harmonic transition-state theory on RPBE//rev-vdW-DF2 gives the reaction NiCp(NO)* → Ni(NO)* + (Cp)* on Ni/Si-terminated NiSi(111) precovered with 5.2 CH3 per nm² (1.16 nm² surface supercell) (remark: the layer rearranges into a higher form than its reference, and a lower one may exist; an adsorbed state may be short-lived; a lower path may have been missed; may be too fast, as any rise to the separated fragments isn't counted; the reactant is unbound in this method, so this means little) a log10 of the forward rate constant in s⁻¹ (200 °C) of -1.8, a log10 of the forward rate constant in s⁻¹ (300 °C) of 1.0 and a log10 of the forward rate constant in s⁻¹ (400 °C) of 3.0.
harmonic transition-state theory on r2SCAN+rVV10//rev-vdW-DF2 predicts that the reaction CH3CH(CH3)OH* → CH3C(CH3)OH* + H* on Mo(110) precovered with 8.0 Cl per nm² (1.12 nm² cell) (remark: the same calculation in rev-vdW-DF2 missed its lab check on clean surfaces' barriers; the layer rearranges into a higher form than its reference, and a lower one may exist; the barrier may be too low, as DFT didn't follow the whole path; may be too fast, as any rise to the separated fragments isn't counted) has a log10 of the forward rate constant in s⁻¹ (200 °C) of -0.5, a log10 of the forward rate constant in s⁻¹ (300 °C) of 1.9, a log10 of the forward rate constant in s⁻¹ (400 °C) of 3.7 and a log10 of the reaction probability per collision from the gas (300 °C, if the layer doesn't block it) of -12.1.
harmonic transition-state theory on RPBE//rev-vdW-DF2 gives MoOBr* → MoO* + Br* on the Mo/Si-terminated (110) surface of tetragonal MoSi2 a log10 of the forward rate constant in s⁻¹ (200 °C) of -6.2, a log10 of the forward rate constant in s⁻¹ (300 °C) of -2.9, a log10 of the forward rate constant in s⁻¹ (400 °C) of -0.6 and a log10 of the backward rate constant in s⁻¹ (300 °C, per site at unit coverages) of 7.1.
harmonic transition-state theory on RPBE//rev-vdW-DF2 predicts that the surface step Al(N(CH3)2)2* + CuCl* → Al(N(CH3)2)2Cl* + Cu* at θ-CuAl2 (101), Al/Cu termination has a log10 of the forward rate constant in s⁻¹ (200 °C, per site at unit coverages) of 13.0, a log10 of the forward rate constant in s⁻¹ (300 °C, per site at unit coverages) of 13.1, a log10 of the forward rate constant in s⁻¹ (400 °C, per site at unit coverages) of 13.1 and a log10 of the backward rate constant in s⁻¹ (300 °C, per site at unit coverages) of 8.5.
harmonic transition-state theory on r2SCAN+rVV10//rev-vdW-DF2 gives formation of cyclo[C(CHCH3)CH(O)CHCHCH]* and H* from cyclo[C(CH2CH3)CH(O)CHCHCH]* on the Rh(100) facet (remark: the same calculation in rev-vdW-DF2 missed its lab check on barriers) a log10 of the forward rate constant in s⁻¹ (200 °C) of 9.2, a log10 of the forward rate constant in s⁻¹ (300 °C) of 9.9, a log10 of the forward rate constant in s⁻¹ (400 °C) of 10.3 and a log10 of the backward rate constant in s⁻¹ (300 °C, per site at unit coverages) of 6.8.
harmonic transition-state theory on rev-vdW-DF2 predicts that the splitting of surface-bound H2O into surface-bound OH and one H adatom on Ru(10-15) with C6H5C2H5 preadsorbed at an areal density of 1.8 nm⁻² (1.69 nm² cell, PhEt: ethylbenzene) (remark: this method missed its lab check on clean surfaces' barriers) has a log10 of the forward rate constant in s⁻¹ (200 °C) of 7.5, a log10 of the forward rate constant in s⁻¹ (300 °C) of 8.4, a log10 of the forward rate constant in s⁻¹ (400 °C) of 9.1 and a log10 of the backward rate constant in s⁻¹ (300 °C, per site at unit coverages) of 0.3.
harmonic transition-state theory on RPBE//rev-vdW-DF2 gives the reaction Ta((CH3)3CN)(N(CH3)2)(NH2)* → Ta((CH3)3CN)(HN(CH3)2)(NH)* on N-terminated ε-TaN(10-11) a log10 of the forward rate constant in s⁻¹ (200 °C) of -2.2, a log10 of the forward rate constant in s⁻¹ (300 °C) of 0.4, a log10 of the forward rate constant in s⁻¹ (400 °C) of 2.3 and a log10 of the backward rate constant in s⁻¹ (300 °C) of 0.7.
harmonic transition-state theory on RPBE//rev-vdW-DF2 gives the surface step Al(C2H5)2* + RuCl4* → Al(C2H5)2Cl* + RuCl3* on the Al/Ru-terminated (110) face of RuAl a log10 of the forward rate constant in s⁻¹ (200 °C, per site at unit coverages) of 3.7, a log10 of the forward rate constant in s⁻¹ (300 °C, per site at unit coverages) of 5.3, a log10 of the forward rate constant in s⁻¹ (400 °C, per site at unit coverages) of 6.4 and a log10 of the backward rate constant in s⁻¹ (300 °C, per site at unit coverages) of 9.5.
harmonic transition-state theory on RPBE//rev-vdW-DF2 gives the reaction Hf(MeCp)2(CH3)* → Hf(MeCp)2* + CH3* on Si-terminated HfSi(210) (axes b < c < a) a log10 of the forward rate constant in s⁻¹ (200 °C) of 2.1, a log10 of the forward rate constant in s⁻¹ (300 °C) of 3.9, a log10 of the forward rate constant in s⁻¹ (400 °C) of 5.1 and a log10 of the backward rate constant in s⁻¹ (300 °C, per site at unit coverages) of 11.1.
harmonic transition-state theory on rev-vdW-DF2 gives the reaction Zn(C2H5)2Cl* → Zn(C2H5)Cl* + C2H5* on W(110) (remark: this method missed its lab check on barriers; a bond is so stretched that an adsorbate may be little more than its pieces; the path may not begin at the reactant's pose; a reactant or product has no intact minimum; further bonds break past the saddle) a log10 of the forward rate constant in s⁻¹ (200 °C) of 12.0, a log10 of the forward rate constant in s⁻¹ (300 °C) of 12.1 and a log10 of the forward rate constant in s⁻¹ (400 °C) of 12.1.
harmonic transition-state theory on RPBE//rev-vdW-DF2 gives the reaction SiH3CH3* → CH3* + SiH3* on Si-terminated NiSi2(111) precovered with 15.6 Si per nm² (1.15 nm² cell) (remark: the reactant is unbound in this method, so this means little) a log10 of the forward rate constant in s⁻¹ (200 °C) of -10.1, a log10 of the forward rate constant in s⁻¹ (300 °C) of -6.3 and a log10 of the forward rate constant in s⁻¹ (400 °C) of -3.7.
harmonic transition-state theory on RPBE//rev-vdW-DF2 gives the reaction Co(EtCp)* + H* → Co* + EtCpH* on Co/Si-terminated CoSi2(110) (EtCpH: 1-ethylcyclopentadiene) a log10 of the forward rate constant in s⁻¹ (200 °C, per site at unit coverages) of 2.5, a log10 of the forward rate constant in s⁻¹ (300 °C, per site at unit coverages) of 4.4, a log10 of the forward rate constant in s⁻¹ (400 °C, per site at unit coverages) of 5.8 and a log10 of the backward rate constant in s⁻¹ (300 °C, per site at unit coverages) of 7.0.
harmonic transition-state theory on optB88-vdW//rev-vdW-DF2 gives the decomposition of Ni(CH2CHCH2)2* to Ni(CH2CHCH2)* + CH2CHCH2* on CH3-covered Al/Ni-terminated NiAl(110) at 6.4 CH3/nm² (0.94 nm² surface supercell) (remark: the same calculation in rev-vdW-DF2 missed its lab check on clean surfaces' barriers; the barrier may be far too high, as the path may not begin at the reactant's lowest pose; the layer rearranges into a higher form than its reference, and a lower one may exist; may be too fast, as any rise to the separated fragments isn't counted) a log10 of the forward rate constant in s⁻¹ (200 °C) of -1.4, a log10 of the forward rate constant in s⁻¹ (300 °C) of 0.9, a log10 of the forward rate constant in s⁻¹ (400 °C) of 2.6 and a log10 of the reaction probability per collision from the gas (300 °C, if the layer doesn't block it) of -8.8.
harmonic transition-state theory on RPBE//rev-vdW-DF2 predicts that the elementary step Ir(CH2CHCH2)3* → Ir(CH2CHCH2)2(CH2CHCH)* + H* on CH2CHCH2-covered Ir(111) with 1.9 preadsorbed CH2CHCH2 per nm² (1.61 nm² surface supercell) (remark: may be too fast, as any rise to the separated fragments isn't counted; the reactant is unbound in this method, so this means little) has a log10 of the forward rate constant in s⁻¹ (200 °C) of 13.0, a log10 of the forward rate constant in s⁻¹ (300 °C) of 13.1 and a log10 of the forward rate constant in s⁻¹ (400 °C) of 13.1.
harmonic transition-state theory on rev-vdW-DF2 gives the reaction CH3NC(CH3)NCH2* → CH3NC(CH2)NCH2* + H* on Al/Cu-terminated η2-CuAl(001) (axes b < c < a) (remark: this method missed its lab check on barriers) a log10 of the forward rate constant in s⁻¹ (200 °C) of -1.5, a log10 of the forward rate constant in s⁻¹ (300 °C) of 0.9, a log10 of the forward rate constant in s⁻¹ (400 °C) of 2.7, a log10 of the backward rate constant in s⁻¹ (300 °C, per site at unit coverages) of 7.1 and a log10 of the reaction probability per collision from the gas (300 °C) of 0.0.
harmonic transition-state theory on rev-vdW-DF2 gives OH* → H* + O* on Si-terminated Mo3Si(110) with 17.7 O/nm² preadsorbed (1.35 nm² surface supercell) (remark: this method missed its lab check on clean surfaces' barriers; the surface itself rearranges; the layer rearranges into a lower form than its reference; the layer has a lower arrangement that the search missed; the barrier may be too high, as the path starts above the reactants' lowest state; counts from the reactant's rearranged layer; the top may be too high, as its layer is in a higher form than the reactant's; may include a further rebuilding of the surface; may be too fast, as any rise to the separated fragments isn't counted) a log10 of the forward rate constant in s⁻¹ (200 °C) of -15.9, a log10 of the forward rate constant in s⁻¹ (300 °C) of -11.0 and a log10 of the forward rate constant in s⁻¹ (400 °C) of -7.5.